Calculated properties

Q: What does r2SCAN give for Sr2Lu2Cu2Se3S3 (Cm) (ε = +3% along [010], all other strain components zero)?
A: The min. optical phonon freq. at Γ (imag. as negative) is 51.59 cm-1, the mean electronic dielectric constant ε∞ is 6.304 and the zero-frequency electronic refractive index (directional average) is 2.511.